| compound | symmetry | system | theory | remark | me* [m0] |
|---|---|---|---|---|---|
| ordered In0.8Al0.2P | Imm2 | at 4 GPa | GGA-PBEsol | - | 0.10 |
| GeHf2O8Si | P3m1 | - | GGA-PBE | - | 0.60 |
| BiBr9Cs3Sb | P3m1 | applied [11-20]–[1-100] shear of +1.12% | AM05 | - | 0.37 |
| Cd3STe5Zn3 | Cm | -1.5% biaxial strain parallel to (001) | DFT-LDA | - | 0.08 |
| strontium bismuth tantalum oxide (Sr2BiTaO6) | Pmm2 | at 4 GPa | r²SCAN | doubtful | 1.34 |
| AgBiCl4 | - | sheet, +2% uniaxial strain along a shortest lattice vector | DFT-LDA | - | 0.51 |
| trisodium antimonate | P-43n | +2% biaxial strain parallel to (111) | GGA-PBEsol | - | 0.40 |
| CuITe2 | P2_1/c | - | DFT-LDA | - | 0.46 |